Calculated properties

- gas-phase dissociative ionization e⁻ + PtHMe3 → PtMe3⁺ + H + 2 e⁻: ωB97M-V//ωB97X-D3(BJ) (remark: not checked against measurements) thermochemical threshold Eth(0 K) 8.90 eV
- gas-phase electron-impact dissociative ionization e + H3PO4 → HOPO2OH⁺ + H + 2e, parent molecule: phosphoric acid: B2GP-PLYP-D3(BJ)//ωB97X-D3(BJ) (remark: not checked against measurements) thermochemical threshold Eth(0 K) 15.41 eV
- dissociative electron ionisation of an isolated RuOI2 molecule giving neutral RuI2, O⁺ and 2 outgoing electrons: r²SCAN-D4//ωB97X-D3(BJ) (remark: not checked against measurements; a ground state's spin is unsure) thermochemical threshold Eth(0 K) 18.45 eV
- gas-phase dissociative electron attachment e⁻ + n-C5H12 → nBu + CH3⁻, parent molecule: pentane: ωB97M-V//ωB97X-D3(BJ) (remark: not checked against measurements) thermochemical threshold Eth(0 K) 3.73 eV
- gas-phase ion-pair formation e⁻ + AlCl(NEtMe) → AlCl⁻ + NEtMe⁺ (rearranged) + e⁻: PBE0-D3(BJ)//ωB97X-D3(BJ) (remark: not checked against measurements) thermochemical threshold Eth(0 K) 6.90 eV
- dissociative attachment of an electron to an isolated GeH2(thf) molecule to give atomic hydrogen and a GeH(thf)⁻ anion made up of loosely bound fragments, thf: tetrahydrofuran: B2GP-PLYP-D3(BJ)//ωB97X-D3(BJ) (remark: not checked against measurements) thermochemical threshold Eth(0 K) 2.28 eV
- gas-phase dissociative ionization e⁻ + Mg(OMe)2 → Mg(OMe) + OCH3⁺ (rearranged) + 2 e⁻: CCSD(T)//ωB97X-D3(BJ) (remark: not checked against measurements) thermochemical threshold Eth(0 K) 11.31 eV
- gas-phase dissociative ionization e⁻ + AlBr3(thf) → AlBr2(thf)⁺ + Br + 2 e⁻, thf: tetrahydrofuran: ωB97M-V//ωB97X-D3(BJ) (remark: not checked against measurements) thermochemical threshold Eth(0 K) 10.12 eV
- dipolar dissociation (DD) channel e⁻ + GeH(NH2)2 → H⁻ + [Ge(NH2)2]⁺ + e⁻ (gas phase): CCSD(T)//ωB97X-D3(BJ) (remark: not checked against measurements) thermochemical threshold Eth(0 K) 9.17 eV
- dissociative attachment process e + CFCl2I → I + CFCl2⁻ in the gas phase: B2GP-PLYP-D3(BJ)//ωB97X-D3(BJ) (remark: not checked against measurements) thermochemical threshold Eth(0 K) -0.15 eV
- the gas-phase ion-pair formation e⁻ + Ir(cod) → Ir⁻ + cod⁺ + e⁻, cod: 1,5-cyclooctadiene: PBE0-D3(BJ)//ωB97X-D3(BJ) (remark: not checked against measurements) thermochemical threshold Eth(0 K) 10.23 eV
- reaction VO(OH)(g) + e⁻ → VO⁺(g) + OH⁻(g) + e⁻: PBE0-D3(BJ)//ωB97X-D3(BJ) (remark: not checked against measurements) thermochemical threshold Eth(0 K) 10.14 eV
- the gas-phase dissociative electron attachment e⁻ + RhH(PF3)3 → RhH(PF3)2 + PF3⁻: ωB97M-V//ωB97X-D3(BJ) (remark: not checked against measurements) thermochemical threshold Eth(0 K) 2.02 eV
- dissociative attachment of an electron to an isolated AlCl3(thf) molecule to give AlCl2(thf) and an atomic chlorine anion, thf: tetrahydrofuran: ωB97M-V//ωB97X-D3(BJ) (remark: not checked against measurements) thermochemical threshold Eth(0 K) 1.91 eV
- gas-phase electron-impact dissociative ionization e + CHFI2 → CHFI⁺ + I + 2e: CCSD(T)//ωB97X-D3(BJ) thermochemical threshold Eth(0 K) 10.12 eV
- the gas-phase dissociative electron attachment e⁻ + HfCp2(OMe)2 → HfCp2(OMe) + OCH3⁻: r²SCAN-D4//ωB97X-D3(BJ) (remark: not checked against measurements) thermochemical threshold Eth(0 K) 2.72 eV
- gas-phase dissociative ionization e⁻ + HfCl3(dmp) → HfCl3 + dmp⁺ (rearranged) + 2 e⁻, dmp: 3-dimethylaminopropyl: B2GP-PLYP-D3(BJ)//ωB97X-D3(BJ) (remark: not checked against measurements) thermochemical threshold Eth(0 K) 9.19 eV
- dissociative electron ionisation of an isolated MgHCl molecule giving neutral MgH, Cl⁺ and 2 outgoing electrons: B2GP-PLYP-D3(BJ)//ωB97X-D3(BJ) (remark: not checked against measurements) thermochemical threshold Eth(0 K) 17.71 eV
- the gas-phase dissociative electron attachment e⁻ + OsO2F → OsO2 + F⁻: ωB97M-V//ωB97X-D3(BJ) (remark: not checked against measurements) thermochemical threshold Eth(0 K) 1.68 eV
- gas-phase dissociative electron attachment e⁻ + MoO(acac)2 → Mo(acac)2 + O⁻, acac: acetylacetonato: PBE0-D3(BJ)//ωB97X-D3(BJ) (remark: not checked against measurements) thermochemical threshold Eth(0 K) 4.33 eV
- dissociative attachment process e + TaF5(AsH3) → F⁻ + TaF4(AsH3) in the gas phase: ωB97M-V//ωB97X-D3(BJ) (remark: not checked against measurements) thermochemical threshold Eth(0 K) 2.79 eV
- gas-phase dissociative electron attachment e⁻ + Y(vinyl)Cl2 → YCl2⁻ + C2H3: CCSD(T)//ωB97X-D3(BJ) (remark: not checked against measurements) thermochemical threshold Eth(0 K) 1.89 eV
- the gas-phase dissociative ionization e⁻ + Ga(OAc) → Ga⁺ + OAc + 2 e⁻: B2GP-PLYP-D3(BJ)//ωB97X-D3(BJ) (remark: not checked against measurements) thermochemical threshold Eth(0 K) 10.66 eV
- gas-phase ion-pair formation e⁻ + c-C4H2F4 → C4HF4⁺ (SMILES FC1(F)[C]=CC1(F)F) (rearranged) + H⁻ + e⁻, parent molecule: 3,3,4,4-tetrafluorocyclobutene: CCSD(T)//ωB97X-D3(BJ) (remark: not checked against measurements) thermochemical threshold Eth(0 K) 12.06 eV
- the gas-phase dissociative ionization e⁻ + GaCl2(NH3) → GaCl(NH3)⁺ + Cl + 2 e⁻: ωB97M-V//ωB97X-D3(BJ) (remark: not checked against measurements) thermochemical threshold Eth(0 K) 10.65 eV
- reaction GeH2(NH2)(g) + e⁻ → GeH2(g) + NH2⁻(g): PBE0-D3(BJ)//ωB97X-D3(BJ) (remark: not checked against measurements) thermochemical threshold Eth(0 K) 2.06 eV
- the gas-phase dissociative electron attachment e⁻ + SiH2I2 → SiH2I⁻ + I: r²SCAN-D4//ωB97X-D3(BJ) (remark: not checked against measurements) thermochemical threshold Eth(0 K) 0.95 eV
- gas-phase electron-impact dissociative ionization e + IrCl(CO) → Ir(CO)⁺ + Cl + 2e: CCSD(T)//ωB97X-D3(BJ) (remark: not checked against measurements) thermochemical threshold Eth(0 K) 11.97 eV
- gas-phase ion-pair formation e⁻ + RuMeF2 → RuF2⁻ + CH3⁺ + e⁻: r²SCAN-D4//ωB97X-D3(BJ) (remark: not checked against measurements) thermochemical threshold Eth(0 K) 10.33 eV
- the gas-phase dissociative ionization e⁻ + CHI → CH⁺ + I + 2 e⁻: ωB97M-V//ωB97X-D3(BJ) (remark: a ground state's spin is unsure) thermochemical threshold Eth(0 K) 13.28 eV
- gas-phase electron-impact dissociative ionization e + ZrOBr → ZrBr⁺ + O + 2e: ωB97M-V//ωB97X-D3(BJ) (remark: not checked against measurements) thermochemical threshold Eth(0 K) 14.27 eV
- gas-phase electron-impact dissociative ionization e + Ni(O)H → NiH⁺ + O + 2e: CCSD(T)//ωB97X-D3(BJ) (remark: not checked against measurements; a ground state's spin is unsure) thermochemical threshold Eth(0 K) 11.58 eV